DFT results

| compound | symmetry | method | result |
|---|---|---|---|
| tetragonal europium fluorochloride (EuClF) | No. 129 | r2SCAN | mean Bader charge (Eu) 1.65 e; mean Bader charge (Cl) -0.81 e; mean Bader charge (F) -0.84 e |
| orthorhombic scandium molybdenum silicide (Sc2Mo3Si4) | No. 62 | r2SCAN | states at the Fermi level per eV per atom of its element (Sc 3d) 0.25; states at the Fermi level per eV per atom of its element (Mo 4d) 0.48; states at the Fermi level per eV per atom of its element (Si 3p) 0.054 |